C6H18Cl4P2W (space group P21/c) / r2SCAN+rVV10 / mean Bader charge on tungsten atoms: 1.86 e / mean Bader charge on carbon atoms: -0.69 e / mean Bader charge on phosphorus atoms: 1.77 e / mean Bader charge on hydrogen atoms: 0.06 e / mean Bader charge on chlorine atoms: -0.59 e
Rb3Zn2MnF9 (space group P-3m1) / r2SCAN+U / mean Bader charge on rubidium atoms: 0.90 e / mean Bader charge on zinc atoms: 1.51 e / mean Bader charge on manganese atoms: 1.65 e / mean Bader charge on fluorine atoms: -0.82 e
Y3Mg3AuAl2 (space group P-62m) / DFT-r2SCAN / mean Bader charge on yttrium atoms: 1.50 e / mean Bader charge on magnesium atoms: 1.36 e / mean Bader charge on gold atoms: -3.34 e / mean Bader charge on aluminum atoms: -2.62 e
Ca6PtAu5 (space group Cmmm) / DFT-r2SCAN / mean Bader charge on calcium atoms: 1.38 e / mean Bader charge on platinum atoms: -1.66 e / mean Bader charge on gold atoms: -1.33 e
Hf8In (space group I4/mmm) / DFT-r2SCAN / mean Bader charge on hafnium atoms: 0.19 e / mean Bader charge on indium atoms: -1.35 e
Ba6PtAu2S (space group R3) / DFT-r2SCAN / mean Bader charge on barium atoms: 1.11 e / mean Bader charge on platinum atoms: -1.79 e / mean Bader charge on gold atoms: -1.66 e / mean Bader charge on sulfur atoms: -1.54 e
Fr3(B12H12)Br (space group R-3m) / DFT-r2SCAN / mean Bader charge on francium atoms: 0.88 e / mean Bader charge on boron atoms: 0.50 e / mean Bader charge on hydrogen atoms: -0.66 e / mean Bader charge on bromine atoms: -0.83 e
Cs2KRuOF5 (space group I4mm) / DFT-r2SCAN / mean Bader charge on cesium atoms: 0.92 e / mean Bader charge on potassium atoms: 0.89 e / mean Bader charge on ruthenium atoms: 1.97 e / mean Bader charge on oxygen atoms: -0.92 e / mean Bader charge on fluorine atoms: -0.75 e